LiFe₂SbO₆ (space group Pmn2₁); r²SCAN+U; D_calc 5.21 g cm⁻³; energy above the convex hull of competing phases 11 meV atom⁻¹
ScBeC (space group P63/mmc); DFT-PBE; D_calc 3.59 g cm⁻³; energy above the convex hull of competing phases -86 meV atom⁻¹; cohesive energy Ec 5.69 eV atom⁻¹; DOS at the Fermi level 0.38 per eV per atom
Li₈Sb₂Te (space group Immm); DFT-r2SCAN; D_calc 3.35 g cm⁻³; energy above the convex hull of competing phases 23 meV atom⁻¹; cohesive energy Ec 2.66 eV atom⁻¹
TiTe (space group P4/nmm); DFT-r2SCAN; D_calc 6.20 g cm⁻³; energy above the convex hull of competing phases 44 meV atom⁻¹; cohesive energy Ec 4.25 eV atom⁻¹; DOS at the Fermi level 0.52 per eV per atom
AgPb₂BS₄ (space group I4̄2m); r²SCAN+rVV10; D_calc 6.68 g cm⁻³; energy above the convex hull of competing phases 132 meV atom⁻¹; cohesive energy Ec 3.90 eV atom⁻¹
LiCuS (space group P4/nmm); r²SCAN+rVV10; D_calc 4.00 g cm⁻³; energy above the convex hull of competing phases 60 meV atom⁻¹; cohesive energy Ec 3.75 eV atom⁻¹
AlNbO₄ (space group F4̄3m); DFT-PBE; D_calc 2.11 g cm⁻³; energy above the convex hull of competing phases 25 meV atom⁻¹; cohesive energy Ec 6.62 eV atom⁻¹
Tl₂ThF₆ (space group P6̄2m); r²SCAN+rVV10; D_calc 8.17 g cm⁻³; energy above the convex hull of competing phases 3 meV atom⁻¹; cohesive energy Ec 5.20 eV atom⁻¹
SrZnSi (space group P6₃/mmc); DFT-r2SCAN; D_calc 4.21 g cm⁻³; energy above the convex hull of competing phases -78 meV atom⁻¹; cohesive energy Ec 3.16 eV atom⁻¹; DOS at the Fermi level 0.17 per eV per atom; vs measured: density 4.13 g/cm³ (Ni2In type, direct density measurement)
EuMgF₄ (space group Cmc2₁); DFT-r2SCAN; D_calc 5.25 g cm⁻³; energy above the convex hull of competing phases 19 meV atom⁻¹; cohesive energy Ec 5.18 eV atom⁻¹; vs measured: EuMgF4 (Cmcm): density 5.21 g/cm³ (X-ray density, X-ray powder diffraction)
Li₂VRhAs₂ (space group P4̄m2); DFT-r2SCAN; D_calc 5.38 g cm⁻³; energy above the convex hull of competing phases 18 meV atom⁻¹; cohesive energy Ec 3.87 eV atom⁻¹; DOS at the Fermi level 0.52 per eV per atom
Hf₃GeO₈ (space group I4̄2m); DFT-r2SCAN; D_calc 9.42 g cm⁻³; energy above the convex hull of competing phases 12 meV atom⁻¹; cohesive energy Ec 7.11 eV atom⁻¹
ZrPdAuZn (space group P4/nmm); DFT-PBE; D_calc 10.94 g cm⁻³; cohesive energy Ec 4.08 eV atom⁻¹; DOS at the Fermi level 0.65 per eV per atom
CrSi₂ (space group P6₄22); DFT-PBE; D_calc 5.04 g cm⁻³; energy above the convex hull of competing phases 13 meV atom⁻¹; cohesive energy Ec 4.77 eV atom⁻¹; vs measured: density 5 g/cm³ (300 K)
Lu₅IrPb₂ (space group Cmcm); DFT-r2SCAN; D_calc 12.17 g cm⁻³; energy above the convex hull of competing phases 22 meV atom⁻¹; cohesive energy Ec 4.99 eV atom⁻¹; DOS at the Fermi level 0.78 per eV per atom
TcO(SO₄) (space group C2/c); DFT-r2SCAN; D_calc 3.97 g cm⁻³; energy above the convex hull of competing phases 25 meV atom⁻¹; cohesive energy Ec 4.76 eV atom⁻¹